Simulation summary

LAK on r²SCAN geometries predicts that hexagonal ZnO (P63mc) with B substituting for 6.25% of the Zn atoms (2.6×10²¹ cm⁻³) (periodic charge-neutral doping, pristine r2SCAN lattice constants, SOC not included) (remark: not checked against measurements; the mass is rough, as the band is strongly mixed) has a v$_{doped}$/v$_{undoped}$ (band velocity at the Fermi surface, supercell folding corrected) of 0.84.
r²SCAN+rVV10//rev-vdW-DF2 predicts that the OH adlayer on the Si-terminated ZrSi$_2$(021) surface (c < a < b) (supercell area of 0.92 nm²) (remark: not checked against measurements; the surface itself rearranges; lies above a mixture of thinner and denser layers in rev-vdW-DF2) has a ΔE$_f$ per adsorbate at 10.9 nm^-2 vs. H$_2$O(g) and H$_2$(g), mean of -1.26 eV.
r²SCAN-D4//ωB97X-D3(BJ) predicts that Br atom loss from gaseous AsOBr$_2$ to form AsOBr (remark: not checked against measurements) has a bond strength (BDE, 0 K) of 1.11 eV.
rev-vdW-DF2 gives the surface reaction CHCHCHCH(CH)O(ads) + O(ads) → CHCHCHCH(C)O(ads) + OH(ads) on Mo(111) a stretched C-H bond length in the TS geometry (bond breaking) of 1.49 Å, a H-O bond length in the transition state (forming bond) of 1.31 Å, a magnitude of the TS imaginary frequency with the slab atoms held fixed of 1543 cm⁻¹, a net adsorbate charge at the transition state from Bader analysis of -3.11 e and a ΔE$_{ZPE}$‡ for the forward reaction of -0.10 eV.
r²SCAN + spin-orbit coupling gives La$_5$Cu$_4$P$_4$O$_4$Cl$_2$ (space group I4/mmm) (DFT-r2SCAN optimised crystal structure) a Sharvin conductance per unit area through the (001) plane of 0.00180 ×10¹⁵ S/m², a Sharvin conductance per unit area through the (100) plane of 0.189 ×10¹⁵ S/m², a Sharvin conductance per unit area through the (110) plane of 0.164 ×10¹⁵ S/m², a Sharvin conductance per unit area through the (101) plane of 0.188 ×10¹⁵ S/m² and a Sharvin conductance per unit area through the (111) plane of 0.164 ×10¹⁵ S/m².
PBE0-D3(BJ)//ωB97X-D3(BJ) predicts that the gas-phase dissociation Sn(vinyl)2 → Sn(vinyl) + C2H3 (remark: not checked against measurements) has a bond strength (BDE, 0 K) of 2.72 eV.
CCSD(T)//ωB97X-D3(BJ) gives dissociative electron capture by LiF yielding Li⁻ + F in the gas phase (remark: not checked against measurements) a thermodynamic threshold energy at 0 K of 5.29 eV.
PW6B95-D3(BJ)//ωB97X-D3(BJ) gives the reactant complex of the gas-phase ligand exchange MoHCp(CO)3 + AlH3 → MoH2(CO)3 + AlH2Cp (multiplicity = 1) (remark: not checked against measurements) an enthalpy change from the free reactants at 298 K of -51.0 kJ mol⁻¹.
PW6B95-D3(BJ)//ωB97X-D3(BJ) gives the vapor-phase conversion of CuI into CuH(NH$_2$)I via NH$_3$ oxidative addition (remark: the same calculation in ωB97M-V missed its lab check on activation energies) an activation enthalpy at 298 K relative to the separated reactants on the triplet surface of 271.4 kJ mol⁻¹.
DFT (r2SCAN) gives an O atom (bonded to 1 In, 1 Ga and 2 Zn; 3.74 Å from the defect) at an O vacancy (charge +2; the missing O was bonded to 2 In and 2 Zn; nearest metals In at 2.4 Å, Zn at 2.4 Å, Zn at 2.5 Å, In at 2.7 Å and Ga at 3.4 Å) in amorphous InGaZnO4 of low density (5.24 g/cm³) (remark: not checked against measurements; a learned potential made the glass; without the cell's charged background, about 0.2 eV higher per unit of positive charge; with the core hole its sign may differ) an O 1s binding energy shift without final-state effects, relative to the O average in the defect-free film of 0.18 eV and an initial-state contribution to the O 1s binding energy shift, referenced to the same atom with no defect present of 0.33 eV.
rev-vdW-DF2//r²SCAN+rVV10 gives the reaction O-[C4H12NSi]* + HfCp(OMe)3 → O-Hf(C5H5)(OMe)2* + [C4H12NSi]OMe (HfCp(OMe)3 = (cyclopentadienyl)trimethoxohafnium) at a full inhibitor layer of bis(dimethylamino)dimethylsilane (bound by SiMe2(NMe2)2 + H* → SiC4H12N* + C2H7N; 2.1 per nm²) on amorphous SiO$_2$ surface bearing 4.1 OH groups per nm² (surface cell area 1.45 nm²) (remark: not checked against measurements; one patch of a glass that a learned potential made; the separated products may be too high; the slab has a lower form) a reaction energy between isolated reactants and isolated products of 0.02 eV.
DFT (r2SCAN) gives an O atom (bonded to 2 Ga and 1 Zn; 3.03 Å from the defect) at an O vacancy holding one H (charge -1; as H on metal; the missing O was bonded to 3 Ga; nearest metals Ga at 1.8 Å, Ga at 1.9 Å, Ga at 2.3 Å, Zn at 3.1 Å and Zn at 3.2 Å) in amorphous GaZnO_x (Ga/Zn = 1/1) (remark: such values missed their lab check; a learned potential made the glass; metals trap two of the electrons, and in HSE06 such forms are almost never as stable as charge +1) a ¹⁷O quadrupolar coupling constant C_Q of 5.94 MHz and an EFG asymmetry parameter η of 0.22.